orthorhombic Ti2WAl5 [Pmm2, orthorhombic] | r2SCAN meta-GGA | density ρ 5.542 g cm⁻³ | mean nearest-neighbor separation 2.707 angstrom | lattice parameter a 3.845 angstrom | lattice parameter b 4.069 angstrom | cell length c 7.937 angstrom | mean distance d_avg of the 12 nearest atoms from the W site 2.782 angstrom
orthorhombic La2TlTe [Cmcm, orthorhombic] | r2SCAN meta-GGA (remark: without LO-TO splitting) | maximum zone-center phonon frequency (no LO-TO splitting) 142 cm^-1
TaCoCuAl [F-43m] | DFT (PBEsol) | mean atomic volume 13.1 Å³/atom
orthorhombic La2RhAu [Amm2, orthorhombic] | DFT (PBEsol) | E_form -0.73 eV/atom
tetragonal VHfCN [I-4m2, tetragonal], in the TiHfCN lattice | r²SCAN+SOC | calculated band gap Eg 0.00 eV
tetragonal NbMoAg2Al4 [P-4m2, tetragonal], in the NbMoCu2Al4 lattice | r²SCAN+SOC | calculated band gap Eg 0.00 eV
trigonal SnTiSe2Te2 [P3m1, trigonal] | rVV10 | E_form -0.48 eV/atom
HfSnS4 [P3m1], +1.5% biaxial strain in the (0001) plane, other dimensions held | vdW-DF-C09 | E(ε) − E(0) 5.016 meV per atom | average in-plane stress (tensile positive) 2.315 GPa
LaPtGe2Si [I4mm] | r2SCAN meta-GGA | calculated band gap Eg 0.00 eV
rhombohedral Zn3Ga2Se6 [R3, rhombohedral], under uniaxial strain of +2% in the [0001] direction | r2SCAN meta-GGA | mean atomic volume 24.2 Å³/atom
tetragonal Cu2Co2PtNi [P4/mmm, tetragonal], (001) biaxial strain, ε = +0.5% | DFT (PBEsol) | net spin moment 0.68 Bohr magnetons per atom
triclinic BaPtSe6 [P-1, triclinic] | r2SCAN meta-GGA | E_form -0.64 eV/atom